Simulation summary

formula; system; functional; remark; isotropic ²⁷Al hyperfine coupling a [MHz]; axial ²⁷Al hyperfine coupling b (A∥ = a + 2b) [MHz]
wurtzite aluminium nitride; point defect W_Al, charge +1, spin 1, about C3v symmetry, nucleus: Al with 4 N at 1.86 to 1.92 Å, 2.96 Å from the atom with the most spin, mean of 3 alike; r²SCAN on HSE06 geometries; the isotropic part lacks core polarization; 18.8; 0.84